Simulation summary

With HSE12+SOC, we obtain for the (010) surface of BiSO3F [P21/m] (14.2 Å film) (remark: doubtful: it includes the strain energy of another functional's geometry) a specific surface energy of 0.2 J m-2.
With LDA, we obtain for BiSc2Y2Te3 [Cmmm] a density of states within about 0.4 eV of the Fermi energy of 0.589 states/eV per atom and a mixing enthalpy with respect to Cmmm Sc4BiTe3 and Cmmm Y4BiTe3 of 22.03 meV per atom.
Calculations on a Br_Te center (site 2 of 2) in MoWSe2Te2 [P-3m1] (on 1 of 16 sublattice sites) with r2SCAN+rVV10 yield an energy of substitution of 0.0 eV.
With r2SCAN, we obtain for ZnAg2Cu3 [Cmmm] a unit-cell edge length a of 3.933 Å, a cell length b of 11.79 Å, a lattice constant c of 7.157 Å, a density of 9.438 g/cm3, a mean NN distance of 2.604 Å and an average bond length from Zn to its 12 closest atoms of 2.654 Å.
Calculations on a (110) slab of GaAu [Pnma] (9.3 Å thin film) with r2SCAN+SOC (remark: doubtful: it includes the strain energy of another functional's geometry) yield a specific surface energy of 0.9 J m-2.
With HSE06, we obtain for the (100) surface of UBiTe [P4/nmm] (8.7 Å film) a magnetic moment per atom of 1.0 μB/atom.
With r2SCAN, we obtain for a (001) slab of CoSrGe2O6 [C2/c] (5.3 Å thin film) a specific surface energy of 1.1 J m-2.
Calculations on a (110) slab of Cu4As [I4/m] (4.1 Å thin film) with LDA (remark: doubtful: it includes the strain energy of another functional's geometry) yield a specific surface energy of 1.9 J m-2.
With PET-OMat-S (machine-learned potential), we obtain for Sn2W3TaHf2 [Cm] a Voigt–Reuss–Hill shear modulus of 56.14 GPa, a VRH Young's modulus of 151.1 GPa, a highest Γ-point phonon frequency of the simulation cell of 218.5 1/cm, a mixing enthalpy with respect to P21/m HfW2Sn and P21/m HfTa2Sn of -18.79 meV per atom, a Voigt-Reuss-Hill Poisson ratio ν_VRH of 0.346 and a polycrystalline longitudinal sound velocity of 4.082 km/s.
Calculations on a Pd_Cu center (site 1 of 2) in enargite-type Cu3PSe4 (on 1 of 12 sublattice sites) with r2SCAN yield a unit-cell edge length a of 7.718 Å, a cell length b of 6.643 Å, a lattice constant c of 6.408 Å, an average distance from the dopant site to its 4 nearest neighbors of 2.479 Å and a ΔV/V (per-atom volumes) of 0.673 %.
Calculations on a Br_Te center in La3Te2S [P-3m1] (on 1 of 8 sublattice sites) with r2SCAN yield an energy of substitution of 0.5 eV.
Calculations on GaMn2W [Fm-3m] with r2SCAN (remark: doubtful) yield a V/N of 14 Å3/atom.